First-principles data

| Crystal | Case | Theory | Remark | Thermodynamically stable charge state for E_F at the In0.5Ga0.5As valence band maximum [e] | Stable charge state at the CBM of In0.5Ga0.5As [e] |
|---|---|---|---|---|---|
| near-interface indium vacancy at the Al2O3/In0.5Ga0.5As(001) interface with cation termination | 0.3 Å deep in In0.5Ga0.5As from its bottom cation-terminated (001) interface with Al2O3 (interface 2), site with 2 As and 3 O nearest neighbors | DFT (r2SCAN) | one site in one model; shallow levels aren't counted; the defect moves or rebonds away from this site; includes a wider rearrangement of the stack | 1 | -1 |